First-principles data

crystal	case	functional	remark	result
gaseous niobium pentafluoride (NbF5)	F atom (bonded to Nb; F-Nb 1.84 Å; one of 3 alike), isolated, in vacuum	PBEsol ΔSCF on r2SCAN+rVV10 geometries	its lab check passed, but lacked some of these elements	core-level F 1s binding energy (from the vacuum level, calibrated to one measured line) 693.24 eV; core-level F 1s binding-energy shift (relative to F bonded to H in gaseous HF) -1.06 eV
bare Ru(0001) surface	F atom (bonded to N; one of 3 alike) of intact adsorbed NF3, at a coverage of 0.99/nm²	RPBE ΔSCF on r2SCAN+rVV10 geometries	its lab check passed, but had no case like this; at best metastable, as a reacted form is lower	core-level F 1s binding energy (from the Fermi level, calibrated to one measured line) 685.40 eV
α-cristobalite SiO2 (101) with silanol number α_OH = 4.9 nm⁻² (single silanols)	F atom (bonded to Ta; F-Ta 1.84 Å) of intact adsorbed TaF5, at a coverage of 0.61/nm²	r2SCAN ΔSCF on r2SCAN+rVV10 geometries	its lab check passed, but had no case like this	core-level F 1s binding energy (from the vacuum level of the adsorbate-free surface, calibrated to one measured line) 692.31 eV
bare Rh(111)	F atom (bonded to Mo; F-Mo 1.85 Å) of intact adsorbed MoF6, coverage 1.01 per nm²	r2SCAN ΔSCF on r2SCAN+rVV10 geometries	its lab check passed, but had no case like this	core-level F 1s binding energy (from the Fermi level, calibrated to one measured line) 683.41 eV
half-monolayer (2×1) phase of O in triply coordinated sites on Mo(110)	F atom (bonded to 3 Mo of the surface; one of 2 alike) of reacted XeF2 (split into Xe (with no bond to the surface) and 2 × F (on Mo)), at a coverage of 0.89/nm²	RPBE ΔSCF on r2SCAN+rVV10 geometries	its lab check passed, but had no case like this; other products may be lower	core-level F 1s binding energy (from the Fermi level, calibrated to one measured line) 684.32 eV
bare Al(111) surface	F atom (bonded to Al of the surface) of reacted CF2 (split into CF (on Al) and F (on Al)), at a coverage of 0.91/nm²	RPBE ΔSCF on r2SCAN+rVV10 geometries	its lab check passed, but had no case like this; other products may be lower	core-level F 1s binding energy (from the Fermi level, calibrated to one measured line) 683.78 eV
bare Cu(111)	F atom (bonded to 2 Cu of the surface; one of 3 alike) of reacted SF6 (split into F3S (with no bond to the surface) and 3 × F (on Cu)), coverage 1.14 per nm²	RPBE ΔSCF on r2SCAN+rVV10 geometries	its lab check passed, but had no case like this; other products may be lower	core-level F 1s binding energy (from the Fermi level, calibrated to one measured line) 683.17 eV
fluorinated α-Al2O3(0001), with 15.3 bridging F per nm²	surface F atom (bonded to O of the adsorbate; 1.4 Å above the adsorbate-free surface's top heavy atom) beside reacted atomic O (turned into FO (with F from the slab, on Al)), coverage 0.73 per nm²	r2SCAN ΔSCF on r2SCAN+rVV10 geometries	its lab check passed, but had no case like this; other products may be lower; less sure, as electrons probably drifted into a level that the hole pulls down	core-level F 1s binding energy (from the vacuum level of the adsorbate-free surface, calibrated to one measured line) 692.79 eV
surface-hydroxylated m-HfO2(-111) (2.3 OH_t and 2.3 OH_br per nm²)	F atom (in CHF; bonded to C) of reacted CF2 (split into CHF (with H from the slab, on O) and F (on Hf)), at a coverage of 0.76/nm²	r2SCAN ΔSCF on r2SCAN+rVV10 geometries	its lab check passed, but had no case like this; other products may be lower; less sure, as electrons probably drifted into a level that the hole pulls down	core-level F 1s binding energy (from the vacuum level of the adsorbate-free surface, calibrated to one measured line) 693.67 eV
bare RuAl(110) surface	F atom (bonded to Al and Ru of the surface) of adsorbed atomic F, at a coverage of 1.00/nm²	PBEsol ΔSCF on r2SCAN+rVV10 geometries	its lab check passed, but had no case like this	core-level F 1s binding energy (from the Fermi level, calibrated to one measured line) 684.30 eV
bare Co(0001) surface	F atom (in F5Mo; bonded to Mo, and to Co of the surface; F-Mo 1.94 Å, F-surface Co 2.10 Å; one of 2 alike) of reacted MoF6 (split into F5Mo (on Co) and F (on Co)), at a coverage of 1.19/nm²	PBEsol ΔSCF on r2SCAN+rVV10 geometries	its lab check passed, but had no case like this; other products may be lower	core-level F 1s binding energy (from the Fermi level, calibrated to one measured line) 684.25 eV
non-crystalline InGaZnO4 carrying 6.9 OH per nm² of surface	F atom (bonded to Si, and to In of the surface) of intact adsorbed SiF4, at a coverage of 0.86/nm²	HSE06 ΔSCF on r2SCAN+rVV10 geometries	its lab check passed, but had no case like this; one small patch, and a learned potential made the glass; the surface is metastable, as it has a lower form; a bond of the surface opens	core-level F 1s binding energy (from the vacuum level of the adsorbate-free surface, calibrated to one measured line) 690.35 eV
fully oxygen-covered TiN(111), with the O adatoms extending the N sublattice and a third of them carrying H	F atom (bonded to Ti of the surface) of adsorbed atomic F, at a coverage of 1.08/nm²	r2SCAN ΔSCF on r2SCAN+rVV10 geometries	its lab check passed, but had no case like this; an idealized termination; a bond of the surface opens; the hole is probably overscreened in this small cell	core-level F 1s binding energy (from the Fermi level, calibrated to one measured line) 685.30 eV
Si(100)-(2×1), with one H on each dimer atom	F atom (bonded to Ta; F-Ta 1.84 Å) of intact adsorbed TaF5, coverage 0.85 per nm²	PBEsol ΔSCF on r2SCAN+rVV10 geometries	its lab check passed, but had no case like this	core-level F 1s binding energy (from the vacuum level of the adsorbate-free surface, calibrated to one measured line) 691.35 eV
bare NiAl(110)	F atom (bonded to C) of intact adsorbed CF, coverage 1.08 per nm²	PBEsol ΔSCF on r2SCAN+rVV10 geometries	its lab check passed, but had no case like this; at best metastable, as a reacted form is lower	core-level F 1s binding energy (from the Fermi level, calibrated to one measured line) 684.98 eV
β-Si3N4(0001) surface with 6.0 NH2 and 6.0 NH groups per nm²	F atom (in F5W; bonded to W; F-W 1.90 Å; one of 4 alike) of the adsorbed product of the step N-H* + WF6 → N-WF5* + HF, at a coverage of 0.67/nm²	PBEsol ΔSCF on r2SCAN+rVV10 geometries	its lab check passed, but had no case like this; the product may have lower forms	core-level F 1s binding energy (from the vacuum level of the adsorbate-free surface, calibrated to one measured line) 688.41 eV